DFT results

At the HSE06+D3 level, C3H9ClSi in P21/m (+2% biaxial strain in the (100) plane) (remark: doubtful) shows a hole mass (harmonic mean over directions) of 2.375 m_e. At the GFN1-xTB (tight binding) level, ScB3N4 in Cm (remark: doubtful: the gap is so narrow that the bands may be inverted) shows a hole mass (harmonic mean over directions) of 7.256 m_e. According to DFT (PBEsol), ZnS2O7 in P-1 has a hole mass (harmonic mean over directions) of 3.310 m_e. According to GLLB-SC, BaPbSn2O6 in Amm2 (biaxially strained by +1% in the (001) plane) has a hole mass (harmonic mean over directions) of 1.484 m_e. At the DFT (PBEsol) level, LaY4ScO9 in Cm (remark: doubtful) shows a hole mass (harmonic mean over directions) of 3.745 m_e. According to HLE17, Sr2ZnO2Cl2 in C2/m has a hole mass (harmonic mean over directions) of 2.935 m_e. According to DFT-LDA, Pb4MgSeTe4 in I4/mmm (remark: doubtful) has a hole mass (harmonic mean over directions) of 0.166 m_e. According to DFT (PBEsol), Cu2ScAlSe4 in Aem2 (remark: doubtful: the gap is so narrow that the bands may be inverted) has a hole mass (harmonic mean over directions) of 0.667 m_e. At the GLLB-SC level, TlGaF6 in R-3 (biaxially strained by +3% in the (0001) plane) (remark: doubtful) shows a hole mass (harmonic mean over directions) of 1.537 m_e. According to HSE06 hybrid DFT, MnLi2SiTe4 in I-42m has a hole mass (harmonic mean over directions) of 0.415 m_e and a largest spin moment on one atom of 4.447 μB. At the DFT (PBEsol) level, NaLi2MoO4 in P-42c (remark: doubtful: the gap is so narrow that the bands may be inverted) shows a hole mass (harmonic mean over directions) of 2.100 m_e. At the DFT (PBEsol) level, beta-NaFeO2-type MgSiN2 (at 2 gigapascals) shows a hole mass (harmonic mean over directions) of 1.401 m_e and a median energy of the optical transitions of 8.816 eV. According to SOGGA, PbSnZnSe3 in P21/m has a hole mass (harmonic mean over directions) of 0.185 m_e. At the DFT (PBEsol) level, HfTi3O8 in C2/m shows a hole mass (harmonic mean over directions) of 2.599 m_e. At the LMBJ level, KScS2 in P63/mmc shows a hole mass (harmonic mean over directions) of 0.766 m_e. At the r2SCAN meta-GGA level, AgCuZnSiSe4 in I-4 shows a hole mass (harmonic mean over directions) of 0.299 m_e and a median energy of the optical transitions of 4.869 eV. At the DFT (PBEsol) level, Sn2Cd3Se3Te2 in R3m shows a hole mass (harmonic mean over directions) of 0.461 m_e. At the r2SCAN meta-GGA level, Ga2BPAs2 in Imm2 (biaxially strained by +3% in the (001) plane) shows a hole mass (harmonic mean over directions) of 0.178 m_e, an energy relative to the unstrained cell of 17.02 meV/atom and a mean in-plane stress, positive in tension of 4.687 GPa. According to DFT (PBEsol), Bi2YS4Cl in C2/m has a hole mass (harmonic mean over directions) of 0.724 m_e, a shear modulus (Hill average) of 29.41 GPa, a Young's modulus (Hill average) of 74.55 GPa, a Poisson's ratio (Hill average) of 0.267 and a longitudinal speed of sound in a polycrystal of 3.955 km/s. According to DFT (PBEsol), BaSrYVO6 in I-4 (remark: doubtful: two programs disagree under PBEsol) has a hole mass (harmonic mean over directions) of 2.300 m_e. According to r2SCAN meta-GGA, Cs2Ag2ZrSe4 in C222 has a hole mass (harmonic mean over directions) of 0.810 m_e. At the r2SCAN meta-GGA level, Ca2ScAgS4 in P2/m (under uniaxial strain of +2.4% in the [100] direction, other dimensions fixed) shows a hole mass (harmonic mean over directions) of 0.613 m_e, an energy relative to the unstrained cell of 4.355 meV/atom and a uniaxial stress, positive in tension of 2.841 GPa. At the GAM level, K2Ga2As3 in P21/c ([100] axis strained uniaxially by +0.75%) shows a hole mass (harmonic mean over directions) of 0.402 m_e. At the TPSS level, C6H5AsO3 in P21/m (at 1 gigapascals) (remark: doubtful) shows a hole mass (harmonic mean over directions) of 2.984 m_e. At the MS1 level, C18H4F4N4O4 in P-1 shows a hole mass (harmonic mean over directions) of 6.695 m_e. According to TASK, CdHg2SSe2 in Imm2 has a hole mass (harmonic mean over directions) of 0.181 m_e. At the DFT (PBEsol) level, Bi2SO5 in P1 (at 7.5 gigapascals) shows a hole mass (harmonic mean over directions) of 1.322 m_e. According to GLLB-SC, Sn5GeN8 in R-3m has a hole mass (harmonic mean over directions) of 0.962 m_e. At the r2SCAN+rVV10 level, HfSn3S6Se2 in P3m1 shows a hole mass (harmonic mean over directions) of 0.524 m_e. At the DFT (PBEsol) level, orthorhombic Ta3N5 ([001] axis strained uniaxially by -1.5%) (remark: doubtful) shows a hole mass (harmonic mean over directions) of 0.456 m_e. According to rev-vdW-DF2, AgTlBr2Cl2 in Cm has a hole mass (harmonic mean over directions) of 1.218 m_e. At the DFT (PBEsol) level, Y2O2Te in I4/mmm (+2% biaxial strain in the (110) plane) shows a hole mass (harmonic mean over directions) of 0.413 m_e, an energy relative to the unstrained cell of 7.887 meV/atom and a mean in-plane stress, positive in tension of 3.292 GPa.